Formula; System; Method; Remark; Result
H-saturated Si(100)-(2×1) dimer surface, one H per dimer atom; reaction Si-H* + NiCp2 → Si-Ni(C5H5)* + CpH (ligand exchange on a hydrogen-ended surface), 1.18 nm² cell; r²SCAN+rVV10; "not checked against measurements; a spin crossing wasn't calculated; its electronic state is in doubt"; "activation energy from the adsorbed state 0.78 eV; relative energy of the transition state (zero = separated reactants) 0.29 eV; backward barrier from an intermediate 0.41 eV"
a-SiO2 with 4.1 F atoms/nm²; "etch step (*O)SiF3 + H2O(g) → *OH + SiF3(OH)(g) (H2O breaking the last Si-O back bond; once the site has reacted with 2 HF), at the Si that starts bonded to F at 1.56, F at 1.57, F at 1.57 and O at 1.60 Å, whose 1.60 Å bond breaks, 1.45 nm² cell"; HSE06-D3(BJ)//r²SCAN+rVV10 with a CCSD(T) cluster correction; "r2SCAN+rVV10 missed its lab check on barriers; one patch of a glass that a learned potential made; one site of one small amorphous model; the surface is metastable, as it has a lower form"; "activation energy from the adsorbed state 1.41 eV; transition state energy E_TS referenced to the free reactants 0.86 eV; backward barrier from the surface-bound products 1.07 eV"
hydroxylated MgO(111), with 13.1 bridging OH per nm²; "reaction O-H* + Si2Cl6 → O-Si(SiCl3)Cl2* + HCl (first ligand exchange; SiCl3 = trichlorosilyl), 0.91 nm² cell"; r²SCAN+rVV10; this method missed its lab check on barriers; "barrier height relative to the starting point of the path 0.48 eV; transition state energy E_TS referenced to the non-interacting reactants 0.08 eV; ΔE‡_rev (from an intermediate) 1.91 eV; overall activation energy (maximum energy increase from any state to any later state, including desorption) 0.63 eV"
otherwise bare β2(2×4)-reconstructed InAs(001) surface; "reaction PH3(g) + CH3* → PH2* + CH4(g) (exchange with a surface group; the molecule's H atom bonds to the surface group's C atom, and the rest of the molecule stays on the surface) at a surface In atom at the trench's edge, a neighbouring As bears H, 2.96 nm² cell"; rev-vdW-DF2//r²SCAN+rVV10; not checked against measurements; "activation energy from the adsorbed state 1.12 eV; relative energy of the transition state (zero = separated reactants) 0.57 eV; backward barrier from the adsorbed products 1.28 eV"
GaN(0001) with three Cl for every four top Ga atoms; etch step *GaCl + *N + HF(g) + HF(g) → *GaCl-F + *N-H + HF(g), where F is shared with Ga and Ga (HF splitting its H-F bond over GaCl and N, with a second HF as the proton's relay), at a site where one N atom starts bonded to Ga at 1.93, Ga at 1.94, Ga at 1.95, Ga at 1.98 Å, 1.05 nm² cell; ωB97M-V//r²SCAN+rVV10; "not checked against measurements; a higher saddle may lie on the way; other bonds change too; the polar slab has an unscreened field; the saddle covers only a later part of the step"; "activation energy from the adsorbed state 1.89 eV; apparent activation barrier relative to the separated reactants 0.92 eV; overall energy barrier, desorption included (largest energy rise from any state to any later state) 1.89 eV"
Ge(111), with one H on each top Ge atom; etch step Br2(g) → Br (on a further Ge) + Br (on a further Ge), with the surface's Ge-Ge and Ge-Ge parted, and Ge-H formed (the first reaction of Br2 near the Ge-Ge back bond of (*Ge)GeBr3), 1.25 nm² cell; r²SCAN+rVV10; "this method missed its lab check on barriers; a lower path may exist; another bond may react more easily"; "activation energy from the adsorbed state 0.75 eV; transition state energy E_TS referenced to the free reactants 0.33 eV; reverse barrier 0.61 eV; overall barrier height (largest energy of any state relative to any preceding state) 0.75 eV"
hydroxylated β-Ga2O3(010), with 5.8 terminal OH and 5.8 bridging OH per nm²; reaction O-H* + AlCl3 → O-AlCl2* + HCl (first ligand exchange), 1.37 nm² cell; RPBE//r²SCAN+rVV10; "r2SCAN+rVV10 missed its lab check on barriers; a lower path may exist; the saddle may be that of another motion"; "energy barrier measured from an intermediate 0.64 eV; relative energy of the transition state (zero = separated reactants) -0.60 eV; backward barrier from an intermediate 1.00 eV"
hydroxylated α-Al2O3(0001) surface bearing 15.3 bridging OH per nm²; reaction O-H* + Al(iBu)3 → O-Al(iBu)2* + isobutane (first ligand exchange), 1.37 nm² cell; HSE06-D3(BJ)//r²SCAN+rVV10; r2SCAN+rVV10 missed its lab check on barriers; "activation energy from the adsorbed state 0.85 eV; transition state energy E_TS referenced to the non-interacting reactants -1.10 eV; backward activation energy from the adsorbed product complex 2.37 eV; overall activation energy (maximum energy increase from any state to any later state, including desorption) 0.85 eV"
HfSiO4 in the amorphous state; reaction Si-O + HCl → Si-Cl + H-O of one molecule with one Si-O bond, mean over 2 typical bonds; r²SCAN+rVV10; "barely checked against measurements; a learned potential made the glass; probably about 0.2 eV too low, to judge by coupled cluster on molecules; the search is unsure in glasses with a metal; many such bonds gave no path; the molecule may have easier ways to react; at some sites the attacked bond doesn't fully break; at some sites it includes the molecule's move from another atom, where it may react more easily"; barrier to reaction from the molecule's energetically most favourable state beside the bond 1.30 eV
hydroxylated wurtzite ZnO (10-10) with terminal OH, bridging OH and H2O densities of 3.0, 3.0 and 3.0 nm⁻² respectively; reaction O-H* + Ti(OiPr)4 → O-Ti(OiPr)3* + iPrOH (first ligand exchange), 1.34 nm² cell; ωB97M-V//r²SCAN+rVV10; "r2SCAN+rVV10 missed its lab check on barriers; crowded by its periodic images"; "activation energy from the adsorbed state 0.29 eV; relative energy of the transition state (zero = separated reactants) -1.31 eV"
β-Si3N4(0001) surface with 6.0 NH2 groups and 6.0 NH groups per nm²; "etch step (*N)2(*NH)Ti(NH2) + HF(g) → (*N)2(*NH)TiF + NH3(g) (HF replacing NH2; Ti in place of the reacting Si atom), 1.50 nm² cell"; HSE06-D3(BJ)//r²SCAN+rVV10 with a ωB97M-V cluster correction; "r2SCAN+rVV10 missed its lab check on barriers; a higher saddle may lie on the way; the saddle covers only a later part of the step"; "activation barrier with respect to the path's initial configuration 0.04 eV; transition state energy E_TS referenced to the free reactants -1.26 eV; overall activation energy (maximum energy rise from any state to any later state, desorption included) 0.21 eV"
otherwise uncovered (10-10) surface of InN; "reaction NH3(g) + C2H5* → NH2* + C2H6(g) (exchange with a surface group; the molecule's H atom bonds to the surface group's C atom, and the rest of the molecule stays on the surface) at a surface In atom, a neighbouring N bears H, 1.61 nm² cell"; r²SCAN+rVV10; "not checked against measurements; the barrier may be largely the molecule's release from another site"; "activation energy from the adsorbed state 1.55 eV; relative energy of the transition state (zero = separated reactants) 0.05 eV; backward barrier from the adsorbed products 0.39 eV"
β-ZrF4(100) with one additional formula unit of ZrF4; ligand transfer F* + NbCl5 → Cl* + NbFCl4, which hands Cl to the added Zr atom (originally bonded to 6 F), 1.54 nm² cell; rev-vdW-DF2//r²SCAN+rVV10; "r2SCAN+rVV10 missed its lab check on barriers; a higher saddle may lie on the way; a lower path may exist"; "activation energy from the adsorbed state 0.23 eV; apparent activation barrier relative to the separated reactants -0.45 eV; backward barrier from the adsorbed product state 0.37 eV; overall energy barrier, desorption included (largest energy rise from any state to any later state) 0.90 eV"
clean GaAs(110); "reaction PH2C(CH3)3(g) → PHC(CH3)3* + H* (dissociative adsorption; PHC(CH3)3 goes to the As atom and H to the Ga atom) at two top atoms that face each other across a trough (bare Ga and bare As), 1.35 nm² cell"; RPBE//r²SCAN+rVV10; "r2SCAN+rVV10 missed its lab check on barriers; a higher saddle may lie on the way"; "activation energy from the adsorbed state 1.39 eV; relative energy of the transition state (zero = separated reactants) 1.16 eV; reverse barrier 0.45 eV"
hydroxylated monoclinic HfO2(001), with 7.6 bridging OH per nm²; "reaction O-H* + O-InMe2* → (O)2InMe* + CH4 (later ligand exchange; following O-H* + InMe3 → O-InMe2* + CH4; the grafted In is bonded to two O of the surface), 1.06 nm² cell"; r²SCAN+rVV10; this method missed its lab check on barriers; "activation energy 1.15 eV; backward activation energy from the adsorbed product complex 1.41 eV"
AlN(10-10) passivated with NH2 on Al and H on N, one on each top-layer atom; "reaction N-H* + N-Ga(NH2)2* → (N)2Ga(NH2)* + NH3 (condensation; following N-H* + GaMe3 → N-GaMe2* + CH4 and then N-GaMe2* + NH3 → N-GaMe(NH2)* + CH4 and then N-GaMe(NH2)* + NH3 → N-Ga(NH2)2* + CH4; the grafted Ga is bonded to one N and one NH2 of the surface), 0.93 nm² cell"; rev-vdW-DF2//r²SCAN+rVV10; not checked against measurements; "activation energy 0.79 eV; backward barrier from the adsorbed products 0.37 eV; overall activation energy, largest rise from any state to a later one, with desorption included 1.77 eV"
otherwise clean AlSb(110); "reaction H2(g) + CH3* → H* + CH4(g) (exchange with a surface group; the molecule's H atom bonds to the surface group's C atom, and the rest of the molecule stays on the surface) at a surface Al atom, a neighbouring Sb bears H, 1.61 nm² cell"; rev-vdW-DF2//r²SCAN+rVV10; not checked against measurements; "activation energy from the adsorbed state 1.25 eV; relative energy of the transition state (zero = separated reactants) 1.19 eV; backward barrier from the adsorbed products 1.27 eV; overall activation energy, largest rise from any state to a later one, with desorption included 1.25 eV"
amorphous Si2N2O with 1.7 × 10¹⁴ NH2/cm², 3.4 × 10¹⁴ OH/cm² and 3.4 × 10¹⁴ NH/cm²; etch step (*N)(*O)2Si(NH2) + HF(g) + NH3(g) → (*N)(*O)2SiF + NH3(g) + NH3(g) (HF replacing NH2, with NH3 as the proton's relay), at the Si that starts bonded to O at 1.63, O at 1.64, N at 1.71 and N at 1.72 Å, whose 1.71 Å bond breaks, 1.18 nm² cell; rev-vdW-DF2//r²SCAN+rVV10; "r2SCAN+rVV10 missed its lab check on barriers; a higher saddle may lie on the way; a proton is already shared or passed in the adsorbed state; its edge-sharing tetrahedra may be unusually reactive; one patch of a glass that a learned potential made; one site of one small amorphous model; other bonds change too; the saddle covers only a later part of the step; the saddle may be that of another motion; the surface is metastable, as it has a lower form"; activation energy from the adsorbed state 0.43 eV
bare Al(111); reaction N2H4 → NH2* + NH2* (dissociative adsorption), 1.10 nm² cell; RPBE//r²SCAN+rVV10; "r2SCAN+rVV10 missed its lab check on barriers; a structure isn't fully relaxed"; "activation energy from the adsorbed state 0.59 eV; relative energy of the transition state (zero = separated reactants) 0.22 eV; reverse barrier 1.96 eV"
hydrogen-terminated 4H-SiC(000-1) with one C-H bond per top-layer C atom; etch step (*Si)3CH + HCl(g) → (*Si)3CCl + H2(g) (HCl replacing H), 0.98 nm² cell; HSE06-D3(BJ)//r²SCAN+rVV10; "r2SCAN+rVV10 missed its lab check on barriers; on the hexagonally stacked one of this polytype's two terraces"; "activation energy from the adsorbed state 3.78 eV; transition state energy E_TS referenced to the free reactants 3.55 eV; backward barrier from the surface-bound products 2.92 eV; overall activation energy (maximum energy rise from any state to any later state, desorption included) 3.78 eV"
Si(001)-(2×1) with no spectator adsorbates around the reaction site; reaction I* + H* → HI(g) (recombinative desorption) at facing atoms of two dimer rows (Si-I and Ge-H), 2.36 nm² cell; r²SCAN+rVV10; "this method missed its lab check on barriers; a state with two lone dangling bonds may have a lower, spin-polarized form; no saddle was found"; activation energy 2.40 eV
clean monoclinic WO3(001) surface; ligand transfer O* + SO2Cl2 → O-SO2Cl* + Cl*, which hands Cl to a top W atom (originally bonded to 5 O), 1.08 nm² cell; rev-vdW-DF2//r²SCAN+rVV10; not checked against measurements; "activation energy from the adsorbed state 1.72 eV; apparent activation barrier relative to the separated reactants 1.11 eV; reverse barrier 1.89 eV; highest overall barrier between any state and a later state on the energy profile 1.72 eV"
amorphous SiOCN with 11 at.% H (Si40O40N18C10H14 model); reaction Si-C + H2S → Si-SH + H-C of one molecule with one Si-C bond, at the bond with the lowest transition state found; r²SCAN on r²SCAN+rVV10 geometries; "barely checked against measurements; the glass is a bond-switching model; probably about 0.2 eV too low, to judge by coupled cluster on molecules"; barrier to reaction from the molecule's energetically most favourable state beside the bond 1.05 eV
MgF2(110) facet; ligand transfer F* + Si(CH3)3(NMe2) → NMe2* + SiF(CH3)3, which hands NMe2 to a top Mg atom (originally bonded to 5 F), 1.58 nm² cell; HSE06-D3(BJ)//r²SCAN+rVV10; r2SCAN+rVV10 missed its lab check on barriers; "activation energy from the adsorbed state 1.82 eV; apparent activation barrier relative to the separated reactants 0.47 eV; backward barrier from the adsorbed product state 0.06 eV; overall energy barrier, desorption included (largest energy rise from any state to any later state) 2.72 eV"